crystal & system & functional & remark & infrared intensity (per cell, field normal to the surface) [km/mol] \\
\hline
hydroxylated α-cristobalite SiO₂(101) (single silanols, 4.9 OH/nm²) & band of the scissor of CH2 bonded to C and O (2 modes per cell) at the reacting site after the step O-HfCl3* + glycol → O-HfCl2(OCH2CH2OH)* + HCl (earlier: HfCl4 binds at O-H and loses Cl as HCl), cell area 1.6 nm² & DFT (PBEsol) & not checked against measurements; another conformer than in r2SCAN+rVV10; the product may have lower forms & 9.0 \\
otherwise H-covered Si(001)-2×1 & band of the bend of GeH bonded to Ge and two Si (2 modes per cell) at the reacting site after the step AsH3(g) → AsH2* + H* (at the two atoms of one dimer (bare Ge and bare Ge)), 2.4 nm² cell & DFT (PBEsol) & not checked against measurements; the product may have lower forms & 0.2 \\